Simulation summary

Calculations on a (11-20)-oriented ferroelectric LiO3Ta surface (5.2 Å slab) with DFT-r2SCAN yield an ionization energy of 6.59 eV.
With DFT-PBE, we obtain for a Ti_Cr center in a sheet of Cl3Cr (1 in every 8 substituted) an ionization energy of 5.39 eV.
With DFT-PBEsol, we obtain for a (11-20)-oriented CGa2S surface (R3m, rhombohedral) (5.3 Å slab) an ionization energy of 4.93 eV.
With HSE06@PBE, we obtain for a (001)-oriented rocksalt IK surface (10.5 Å slab) an ionization energy of 6.36 eV. Measurements on IK (Fm-3m) find an ionisation energy of 7.19 eV (photoelectric threshold).
With DFT-r2SCAN, we obtain for a (11-20)-oriented ClMg2P surface (P-6m2, hexagonal) (11.2 Å slab) an ionization energy of 5.07 eV.
Calculations on a (11-20)-oriented CuPSr surface (P63/mmc, hexagonal) (4.1 Å slab) with DFT-PBE yield an ionization energy of 3.35 eV.
With r²SCAN+D3(BJ), we obtain for a 2D slab of Ga2In2SSe3 (Cm, monoclinic) (1 layer thick) (remark: doubtful) an ionization energy of 6.43 eV.
With DFT-PBEsol, we obtain for a (010)-oriented AlIn2PSb2 surface (Imm2, orthorhombic) (4.4 Å slab) an ionization energy of 4.59 eV.
Calculations on a (110)-oriented zincblende HgSe surface (F-43m, cubic) (4.3 Å slab) with DFT-HSE06 yield an ionization energy of 5.85 eV. In the lab, HgSe (F-43m) shows an ionisation energy of 5.8 eV (photoelectric threshold).
Calculations on a 2D slab of MgO2Pb (P4mm, tetragonal) (1 layer thick) with DFT (LDA) (remark: doubtful) yield an ionization energy of 4.38 eV.
With DFT-PBEsol, we obtain for the (010) surface of Ta2O5 (Pmmn) (13.0 Å film) an ionization energy of 5.64 eV.
With DFT-HSE06, we obtain for a 2D slab of GaSe an ionization energy of 6.20 eV.
Calculations on a (100)-oriented AlGaSb2 surface (P-4m2, tetragonal) (19.6 Å slab) with PBE+D3 yield an ionization energy of 4.61 eV.
Calculations on a (11-20)-oriented CuPt-ordered AlInP2 surface (4.1 Å slab) with optB88-vdW yield an ionization energy of 5.93 eV.
Calculations on a (11-20)-oriented AlAsGa2P2 surface (P3m1, trigonal) (5.9 Å slab) with PW91 yield an ionization energy of 5.27 eV.
With DFT-PBEsol, we obtain for a (110)-oriented chalcopyrite AgGaS2 surface (6.1 Å slab) an ionization energy of 6.03 eV.
With DFT-PBE, we obtain for the (001) surface of KNa2AuO2 (Pnnm) (7.9 Å film) an ionization energy of 2.99 eV.
Calculations on the (100) surface of Ag3PS4 (Pmn21) (7.5 Å film) with DFT-PBE yield an ionization energy of 5.73 eV.
With HSE06@PBE, we obtain for a (100)-oriented AsGa3P2 surface (Cmc21, orthorhombic) (17.5 Å slab) an ionization energy of 5.52 eV.
Calculations on a 2D slab of GaTe with DFT-PBEsol yield an ionization energy of 5.01 eV.
Calculations on the (110) surface of rock-salt LiCl (Fm-3m) (5.4 Å film) with PBE+D3(BJ) yield an ionization energy of 6.34 eV.
Calculations on the (111) surface of Cs2PtI6 (Fm-3m) (19.5 Å film) with DFT-PBEsol yield an ionization energy of 5.36 eV.
Calculations on a sheet of ZnTiO2Cl2 (Pmm2) (2 layers) with PBE+D3(BJ) (remark: doubtful) yield an ionization energy of 6.98 eV.
Calculations on the (100) surface of In5P3Sb2 (Imm2) (8.6 Å film) with PBEsol+D3(BJ) yield an ionization energy of 4.85 eV.
With DFT-PBEsol, we obtain for the (110) surface of YAl2N3 (Cmc21) (10.0 Å film) an ionization energy of 3.79 eV.
With PBE0@PBE, we obtain for the (110) surface of Al3PN2 (Cmc21) (10.1 Å film) an ionization energy of 6.58 eV.
Calculations on a 2D slab of Bi2SSb2SeTe4 (Cm, monoclinic) (3 monolayers) with PBE+D3(BJ) (remark: doubtful) yield an ionization energy of 5.63 eV.
Calculations on a sheet of InGaSSe (R3m) (3 layers) with rev-vdW-DF2 (remark: doubtful) yield an ionization energy of 5.96 eV.
With DFT-r2SCAN, we obtain for a (0001)-oriented hexagonal Na3Sb surface (9.5 Å slab) an ionization energy of 2.89 eV. Experiment gives Na3Sb (P63/mmc) an ionisation energy of 3.1 eV (film, photoelectric threshold energy, photoemission threshold).
Calculations on a (11-20)-oriented As2BIn surface (P3m1, trigonal) (7.5 Å slab) with DFT-PBEsol yield an ionization energy of 4.71 eV.
With DFT-PBE, we obtain for a (010)-oriented Al3GaN4 surface (Cm, monoclinic) (6.3 Å slab) an ionization energy of 5.84 eV.
Calculations on a (11-20)-oriented AlInN2 surface (R3m, rhombohedral) (6.6 Å slab) with DFT-PBEsol yield an ionization energy of 5.34 eV.